DFT results

HSE06 on r²SCAN geometries run on glassy InGaZnO4, O atom (bonded to 2 In, 1 Ga and 1 Zn; 3.64 Å from the defect) at interstitial H (charge -1; as H on metal; nearest metals Zn at 1.7 Å, In at 2.1 Å, Zn at 2.9 Å, Ga at 3.0 Å and In at 3.2 Å) (remark: such values missed their lab check; a learned potential made the glass; usually not the lowest form at this charge; includes a lasting rearrangement of the glass; the sign means little, as η is near 1) finished: C_Q (e²qQ/h) of ¹⁷O = 2.36 MHz